crystal, space group, case, observed, method, remark, result
La2YO2, I4/mmm, -, -, PET-OMat-S (machine-learned potential), -, lowest optical phonon at the zone centre (negative if imaginary) 57.82 cm⁻¹
Mn3Co4Ga, I4/mmm, -, -, r2SCAN, -, density 8.500 g/cm³; mean distance to the nearest neighbour 2.451 Å; lattice constant a 5.675 Å; lattice constant c 11.41 Å
Al5N4As, R-3m, -, -, LDA, -, formation energy -1.30 eV per atom
C22H12Se4, "P-1, triclinic", in the unit cell of C22H12S4, -, DD-RSH-CAM+SOC, -, calculated band gap 2.67 eV
C3BrN, "P2_1/m, monoclinic", -, -, r2SCAN+D3(BJ), -, mean electron effective mass 0.99 electron masses
α-B, R-3m, +0.8% uniaxial strain along [11-20], unstrained B (phase not stated): band gap 1.55 eV (298 K), TPSS, -, calculated band gap 1.54 eV
XeF2, "I4/mmm, tetragonal", pressurized to 2 GPa, -, MACE-MPA-0+D3(BJ) (machine-learned potential), -, lowest optical phonon at the zone centre (negative if imaginary) 164.8 cm⁻¹
Ta5Cr2, "R-3m, rhombohedral", under biaxial strain of -0.75% in the (0001) plane, -, optB86b-vdW, -, density of states within about 0.2 eV of the Fermi level 1.095 states/eV per atom
RbAlS2, C2/c, -, -, HSE06, -, volume 29.2 Å³ per atom
Nb2Rh2TlSb, "I-42d, tetragonal", -, -, PET-OMAD-S (machine-learned potential), -, formation energy -0.30 eV per atom
BaCu4P2, "R-3m, rhombohedral", under biaxial strain of -2% in the (0001) plane, -, r2SCAN, doubtful, energy relative to the unstrained cell 9.182 meV/atom
Mn4Cu3Al, "Immm, orthorhombic", pressurized to 12 GPa, -, r2SCAN, -, longest distance from Mn to its first shell of neighbours 2.808 Å; change in volume -5.100 %